Calculations on a MgCu2(111)/Ba3V2O8(0001) junction with r²SCAN+rVV10 yield a shortest nearest-neighbour distance across the interface of 2.02 angstrom and an interfacial dipole shift of 2.77 eV.
With r²SCAN+rVV10, we obtain for a Sc2C(01-11)/AlGaN2(010) [wurtzite (10-10)] junction a shortest nearest-neighbour distance across the interface of 2.10 angstrom and an interfacial dipole shift of -0.89 eV.